CuHf3Mg2 (#123) / HSE06 / average DOS within approximately ±0.2 eV of the Fermi level 0.805 states/eV per atom